DFT results

* amorphous SiO2 surface with OH at an areal density of 4.1 nm⁻², C atom (in a molecule with no bond to the surface; bonded to H, 2 C and Hf; one of 8 alike) of intact adsorbed Hf(MeCp)2Me(OMe), adsorbate coverage of 0.69 per nm²: r²SCAN ΔSCF on r²SCAN+rVV10 geometries (remark: not checked against measurements; one small patch, and a learned potential made the glass; the surface is metastable, as it has a lower form) core-level C 1s binding-energy shift (relative to C bonded to H, 2 C and Hf in gaseous Hf(MeCp)2Me(OMe), 1.41, 1.42 and 2.52 Å from its heavy neighbours) 0.15 eV, initial-state part of the C 1s shift (relative to C bonded to H, 2 C and Hf in gaseous Hf(MeCp)2Me(OMe), 1.41, 1.42 and 2.52 Å from its heavy neighbours) 0.78 eV, final-state (screening) part of the C 1s shift (relative to C bonded to H, 2 C and Hf in gaseous Hf(MeCp)2Me(OMe), 1.41, 1.42 and 2.52 Å from its heavy neighbours) -0.63 eV
* clean RuAl(110), C atom (bonded to H, C and 2 Co) of intact adsorbed dicobalt hexacarbonyl tert-butylacetylene, adsorbate coverage of 1.00 per nm²: PBEsol ΔSCF on r²SCAN+rVV10 geometries (remark: not checked against measurements; at best metastable, as a reacted form is lower) core-level C 1s binding-energy shift (relative to C bonded to H, C and 2 Co in gaseous CCTBA, after adding the adsorbate-free surface's work function) -1.90 eV
* bare monoclinic HfO2(001), C atom (bonded to H and 2 C; one of 5 alike) of intact adsorbed aniline, coverage 0.95 per nm²: HSE06 ΔSCF on r²SCAN+rVV10 geometries (remark: not checked against measurements; the surface is metastable, as it has a lower form) core-level C 1s binding-energy shift (relative to C bonded to H and 2 C in gaseous aniline, 1.39 and 1.39 Å from its heavy neighbours) 0.24 eV
* bare Mo(110), C atom (bonded to O and Co, and to 3 Mo of the surface; one of 2 alike) of intact adsorbed CoCp(CO)2, coverage 0.89 per nm²: PBEsol ΔSCF on r²SCAN+rVV10 geometries (remark: not checked against measurements) C 1s core-level shift (CLS) referenced to gaseous CpCo(CO)₂ (C bonded to O and Co) after addition of the adsorbate-free substrate's work function -3.22 eV
* amorphous InGaZnO4 with 6.9 OH per nm², C atom (in CO2; bonded to 2 O, and to O of the surface) of reacted CO2 (turned into CHO3 (with OH from the slab, on In and Zn)), coverage 0.86 per nm²: PBEsol ΔSCF on r²SCAN+rVV10 geometries (remark: not checked against measurements; one small patch, and a learned potential made the glass; the surface is metastable, as it has a lower form; other products may be lower; less sure, as electrons probably drifted into a level that the hole pulls down) C 1s CLS relative to C coordinated to 2 O in an isolated CO2 molecule -2.82 eV
* Si(100)-(2×1), with one H on each dimer atom, C atom (in C13H17HfO; bonded to H, 2 C and Hf; one of 8 alike) of the adsorbed product of the step Si-H* + Hf(MeCp)2Me(OMe) → Si-Hf(MeCp)2(OMe)* + CH4, coverage 0.85 per nm²: HSE06 ΔSCF on r²SCAN+rVV10 geometries (remark: not checked against measurements; the product may have lower forms) core-level C 1s binding-energy shift (relative to C bonded to H, 2 C and Hf in gaseous Hf(MeCp)2Me(OMe), 1.42, 1.42 and 2.50 Å from its heavy neighbours) -0.25 eV
* SiO2/4H-SiC structure (polar faces) after nitridation, C atom (bonded to 1 H at 1.09 Å and 3 Si at 1.98 to 2.01 Å; 4.8 Å from the defect's centre; 0.5 Å into the amorphous SiO2 from the interface at the Si face (0001) of 4H-SiC) at interstitial H (charge -1; 5.3 Å into the amorphous SiO2 from the interface at the Si face (0001) of 4H-SiC) in a stack: r²SCAN ΔSCF on HSE06 geometries (remark: atoms' shifts narrowly missed their lab check; one small model of the interface; atoms move off their sites; includes this model's interface dipole) C 1s core-level shift relative to the mean binding energy inside defect-free 4H-SiC 0.21 eV
* bare NiSi(010), in the setting Pnma, whose b is the shortest axis, C atom (in C2H5; bonded to 2 H and C, and to Si of the surface) of reacted ZnEt2 (split into C2H5Zn (on Ni and Si) and C2H5 (on Si)), coverage 0.44 per nm²: PBEsol ΔSCF on r²SCAN+rVV10 geometries (remark: not checked against measurements; the thin slab distorts; the surface is metastable, as it has a lower form; other products may be lower) core-level C 1s binding-energy shift (relative to C bonded to 2 H, C and Zn in gaseous ZnEt2, after adding the adsorbate-free surface's work function) -1.14 eV
* Al2O3(0001) (α phase, clean surface), C atom (in C3H5O2; bonded to 2 H and 2 C) of reacted EtCOOH (split into C3H5O2 (on Al) and H (on O)), adsorbate coverage of 0.73 per nm²: HSE06 ΔSCF on r²SCAN+rVV10 geometries (remark: not checked against measurements; other products may be lower) core-level C 1s binding-energy shift (relative to C bonded to 2 H and 2 C in gaseous EtCOOH) -0.84 eV
* β-Si3N4(0001) surface with 6.0 NH2 and 6.0 NH groups per nm², C atom (in C4H8O; bonded to H, O and C, and to N of the surface) of reacted butanal (turned into C4H10NO (with NH2 from the slab, on Si)), adsorbate coverage of 0.67 per nm²: PBEsol ΔSCF on r²SCAN+rVV10 geometries (remark: not checked against measurements; other products may be lower) core-level C 1s binding-energy shift (relative to C bonded to H, O and C in gaseous butanal) -2.17 eV
* monoclinic ZrO2(-111) hydroxylated to 4.5 bridged OH groups/nm², C atom (in C4H13N2OZr; bonded to 3 H and N; one of 4 alike) of the adsorbed product of the step O-Zr(NMe2)3* + H2O → O-Zr(NMe2)2(OH)* + HNMe2 (earlier: Zr(NMe2)4 binds at O-H and loses NMe2 as HNMe2), adsorbate coverage of 0.75 per nm²: HSE06 ΔSCF on r²SCAN+rVV10 geometries (remark: not checked against measurements; the product may have lower forms) C 1s core-level shift relative to C bonded to 3 H and N in gas-phase Zr(NMe2)4 -0.90 eV
* diamond (C), Mg-O pair (Mg_C–O_C), charge -2, atom: C with 3 C at 1.47 to 1.49 Å and 1 Mg at 1.85 Å, 1.8 Å from the defect: PBEsol ΔSCF on r²SCAN geometries (remark: such values missed their lab check) C 1s binding energy shift with respect to the pristine bulk -4.62 eV